DFT results

InGaP2 (Pmc2_1, orthorhombic) | PET-MAD-S 1.6 (machine-learned potential) | volume: 23 Å³/atom
Y2Pt3NiGe4 (C222), Ga substituting for Ge (site 2 of 3), 1 in 12 | MACE-MPA-0 (machine-learned potential) | substitution energy: -0.4 eV
Ca2Cu3Ge (P6_3/mmc, hexagonal) | r²SCAN+D3(BJ)-ATM | density of states within about 0.4 eV of the Fermi level: 0.391 states/eV per atom
Si5C3 (P3m1), neutral C-on-Si antisite (site 5 of 5), 32-atom cell, Si-rich | SCAN (remark: doubtful: it includes the strain energy of another functional's geometry) | defect formation energy: 3.9 eV
Ta2Mo5 (R-3m, rhombohedral) | MACE-MPA-0 (machine-learned potential) | volume: 16 Å³/atom
Ti2AlN (P63/mmc), (10-10) surface, 12.8 Å film | HSE06 | work function: 3.8 eV
CrIrGa2 (110) (Fm-3m, cubic), 6.4 Å thick | LDA | work function: 4.9 eV
Ni2B (I4/mcm, tetragonal), Sc atom occupying a Ni lattice site (Sc_Ni), substituted fraction x = 1/16 | LDA | density of states within about 0.4 eV of the Fermi level: 0.540 states/eV per atom
AuAsO4 (100) (I-4, tetragonal), 15.1 Å thick | PBEsol | ionization energy: 7.8 eV
CoC4N2H8O4 (C2/m, monoclinic), neutral C-site vacancy (V_C) (3-fold site), simulation box of 38 atoms | HSE06+D3(BJ) | computed widest gap near the Fermi level: 3.447 eV | computed gap between filled and empty levels: 3.447 eV | net spin moment of the cell: 6 μB | largest spin moment on one atom: 2.638 μB
Cu2GeSSe2 (010) (Imm2, orthorhombic), 11.5 Å thick | r2SCAN | work function: 4.9 eV
La2RuFeSi4 (010) (Amm2, orthorhombic), 6.3 Å thick | PBEsol | surface energy: 1.8 J/m2
TaMn2B4 (Immm), (010) surface, 4.7 Å film | HSE06 | computed band gap: 0.0 eV
Ir3Rh (C2/m, monoclinic), neutral Ir-site vacancy (V_Ir) (site 3 of 3), simulation box of 32 atoms | OFR2 | density of states within about 0.4 eV of the Fermi level: 1.094 states/eV per atom
Mg3V2O8 (R-3m), (0001) surface, 9.1 Å film | PBEsol | computed band gap: 1.5 eV; vs measured: bulk Mg3V2O8 (Cmce): optical gap 3.85 eV (fundamental absorption boundary, optical absorption)
RaAs2O6 (P-31m, trigonal) | rMS-RPBEl | computed smallest direct gap: 4.291 eV